Computed values

At the LDA level, MgMn (space group Pm-3m) (remark: not the ground state) shows a net spin moment of 1.55 μB/atom.